Simulation summary

Compound  Space group  Method  Remark  Result
PbAgCs2BrCl5  I4  PBEsol  -  polycrystalline longitudinal sound velocity 3.179 km s⁻¹; shear sound speed (polycrystalline) 1.573 km s⁻¹; Debye temperature derived from elastic moduli 168.2 K
Pt2V3Ti3  R32  HSE06  -  polycrystalline longitudinal sound velocity 6.072 km s⁻¹; shear sound speed (polycrystalline) 3.385 km s⁻¹; Debye temperature derived from elastic moduli 459.9 K
Ga2InAlPSb3  Pm  MACE-MPA-0 (machine-learned potential)  -  polycrystalline longitudinal sound velocity 4.085 km s⁻¹; shear sound speed (polycrystalline) 2.219 km s⁻¹; Debye temperature derived from elastic moduli 240.2 K
AlCoRuTi  F-43m  PBEsol  -  polycrystalline longitudinal sound velocity 7.102 km s⁻¹; shear sound speed (polycrystalline) 4.060 km s⁻¹; Debye temperature derived from elastic moduli 574.3 K
TaTlRa2O6  Fm-3m  PET-MAD-S 1.6 (machine-learned potential)  -  polycrystalline longitudinal sound velocity 4.643 km s⁻¹; shear sound speed (polycrystalline) 2.659 km s⁻¹; Debye temperature derived from elastic moduli 350.7 K
Ti3Rh3Pt3CuPd2  P-1  PBEsol  -  polycrystalline longitudinal sound velocity 5.560 km s⁻¹; shear sound speed (polycrystalline) 3.029 km s⁻¹; Debye temperature derived from elastic moduli 416.6 K
Rh2Ag3AuZn6  I4mm  PBEsol  -  polycrystalline longitudinal sound velocity 4.304 km s⁻¹; shear sound speed (polycrystalline) 2.066 km s⁻¹; Debye temperature derived from elastic moduli 283.6 K
Ag3Co5  Imm2  PBEsol  -  polycrystalline longitudinal sound velocity 4.978 km s⁻¹; shear sound speed (polycrystalline) 2.347 km s⁻¹; Debye temperature derived from elastic moduli 335.4 K
Al5AsP3Sb  Cm  r2SCAN  -  polycrystalline longitudinal sound velocity 6.700 km s⁻¹; shear sound speed (polycrystalline) 3.835 km s⁻¹; Debye temperature derived from elastic moduli 449.2 K
Fe5Co6Si  Immm  r2SCAN  -  polycrystalline longitudinal sound velocity 6.707 km s⁻¹; shear sound speed (polycrystalline) 3.849 km s⁻¹; Debye temperature derived from elastic moduli 567.2 K
Sr4PoS3  Pm-3m  HSE06  -  polycrystalline longitudinal sound velocity 4.304 km s⁻¹; shear sound speed (polycrystalline) 2.552 km s⁻¹; Debye temperature derived from elastic moduli 268.1 K
Sn10CaSr5  Amm2  PBEsol  -  polycrystalline longitudinal sound velocity 3.371 km s⁻¹; shear sound speed (polycrystalline) 1.928 km s⁻¹; Debye temperature derived from elastic moduli 205.9 K
MnPt5  Cmmm  PBEsol  -  polycrystalline longitudinal sound velocity 4.421 km s⁻¹; shear sound speed (polycrystalline) 2.173 km s⁻¹; Debye temperature derived from elastic moduli 296.6 K
Fe2Pd3Ni  C2/m  PBEsol  -  polycrystalline longitudinal sound velocity 5.457 km s⁻¹; shear sound speed (polycrystalline) 2.845 km s⁻¹; Debye temperature derived from elastic moduli 402.6 K
CdMgCa2Sr2P4  Cm  PBEsol  -  polycrystalline longitudinal sound velocity 5.115 km s⁻¹; shear sound speed (polycrystalline) 3.028 km s⁻¹; Debye temperature derived from elastic moduli 345.2 K
Co2Ir3Ru  P-1  PBEsol  not the ground state  polycrystalline longitudinal sound velocity 5.712 km s⁻¹; shear sound speed (polycrystalline) 3.339 km s⁻¹; Debye temperature derived from elastic moduli 470.9 K
Fe3Ir  R-3m  PBEsol  -  polycrystalline longitudinal sound velocity 5.359 km s⁻¹; shear sound speed (polycrystalline) 2.769 km s⁻¹; Debye temperature derived from elastic moduli 399.8 K
AuCu5Pt4Ba2  Cmmm  PBEsol  -  polycrystalline longitudinal sound velocity 3.852 km s⁻¹; shear sound speed (polycrystalline) 1.935 km s⁻¹; Debye temperature derived from elastic moduli 247.3 K
Mn2ScYCSi2  Cm  PBEsol  -  polycrystalline longitudinal sound velocity 6.915 km s⁻¹; shear sound speed (polycrystalline) 3.796 km s⁻¹; Debye temperature derived from elastic moduli 517.3 K
Na4KCs3Se2Te2  I4mm  PBEsol  -  polycrystalline longitudinal sound velocity 2.830 km s⁻¹; shear sound speed (polycrystalline) 1.552 km s⁻¹; Debye temperature derived from elastic moduli 157.9 K
SnS2  Fd-3m  MACE-MPA-0 (machine-learned potential)  -  polycrystalline longitudinal sound velocity 4.254 km s⁻¹; shear sound speed (polycrystalline) 2.494 km s⁻¹; Debye temperature derived from elastic moduli 286.0 K
MnLiNaBr2Cl2  Pm  PBEsol  -  polycrystalline longitudinal sound velocity 3.356 km s⁻¹; shear sound speed (polycrystalline) 1.931 km s⁻¹; Debye temperature derived from elastic moduli 223.2 K
InCoIrSc  F-43m  PET-OMat-S (machine-learned potential)  -  polycrystalline longitudinal sound velocity 4.735 km s⁻¹; shear sound speed (polycrystalline) 2.444 km s⁻¹; Debye temperature derived from elastic moduli 322.4 K
Pb5Sc4Ge3  Cm  PBEsol  -  polycrystalline longitudinal sound velocity 3.552 km s⁻¹; shear sound speed (polycrystalline) 1.914 km s⁻¹; Debye temperature derived from elastic moduli 225.3 K
Rh3Fe5  Im-3m  LDA  -  polycrystalline longitudinal sound velocity 5.930 km s⁻¹; shear sound speed (polycrystalline) 3.068 km s⁻¹; Debye temperature derived from elastic moduli 444.1 K
WMoCu2O7  P-1  PBEsol  -  polycrystalline longitudinal sound velocity 4.092 km s⁻¹; shear sound speed (polycrystalline) 1.947 km s⁻¹; Debye temperature derived from elastic moduli 284.7 K
Al2Ga2In2P3Sb2As  P1  PET-OMat-S (machine-learned potential)  -  polycrystalline longitudinal sound velocity 4.577 km s⁻¹; shear sound speed (polycrystalline) 2.572 km s⁻¹; Debye temperature derived from elastic moduli 287.7 K
ZnHgMg2SeS3  Cm  PBEsol  -  polycrystalline longitudinal sound velocity 4.428 km s⁻¹; shear sound speed (polycrystalline) 2.111 km s⁻¹; Debye temperature derived from elastic moduli 248.2 K
AlFe2Zr  Immm  MACE-MPA-0 (machine-learned potential)  -  polycrystalline longitudinal sound velocity 5.966 km s⁻¹; shear sound speed (polycrystalline) 3.458 km s⁻¹; Debye temperature derived from elastic moduli 472.6 K
Al2In2BAs4P  Cm  PET-OMat-S+D3(BJ) (machine-learned potential)  -  polycrystalline longitudinal sound velocity 4.977 km s⁻¹; shear sound speed (polycrystalline) 2.675 km s⁻¹; Debye temperature derived from elastic moduli 317.3 K
TiZrHf6N2  Fm-3m  HSE06  -  polycrystalline longitudinal sound velocity 4.838 km s⁻¹; shear sound speed (polycrystalline) 2.766 km s⁻¹; Debye temperature derived from elastic moduli 348.9 K
AgBC4N4  P-43m  r2SCAN  -  polycrystalline longitudinal sound velocity 4.523 km s⁻¹